DFT results

half-Heusler VFeSb | WC (remark: without LO-TO splitting) | highest zone-center phonon frequency: 285 cm⁻¹
hexagonal Al4SbPS3 (space group No. 187), at 4 GPa | DFT (PBE) | change in volume: -5.140 %
rhombohedral TiSi6C7 (space group No. 160), -1.5% biaxial strain in the (0001) plane | MACE-MPA-0 (machine-learned potential) | energy relative to the unstrained cell: 7.649 meV/atom | mean in-plane stress, positive in tension: -7.550 GPa
fluorite-type Al2Cu | EAM (force field) | lowest optical phonon at the zone centre (negative if imaginary): 320.6 cm⁻¹
BiSbN2F2, two-dimensional crystal, on the lattice of BiAsN2F2 | PBE+D3(BJ) | ionization potential: 5.9 eV
orthorhombic MnCoB2 (space group No. 31), -1.2% uniaxial strain along [001] | DFT (PBE) | density of states within about 0.2 eV of the Fermi level: 0.509 states/eV per atom | spin polarisation near the Fermi level: -45.18 % | largest spin moment on one atom: 1.754 μB | energy relative to the unstrained cell: 1.479 meV/atom | uniaxial stress, positive in tension: -4.764 GPa
cubic Cs2MoNaF6 (space group No. 225), +2.4% biaxial strain in the (111) plane | DFT (PBE) | largest spin moment on one atom: 1.714 μB | energy relative to the unstrained cell: 4.015 meV/atom | mean in-plane stress, positive in tension: 1.405 GPa
In3Te2S (space group I4/mmm) | DFT (PBEsol) | density of states within about 0.2 eV of the Fermi level: 0.443 states/eV per atom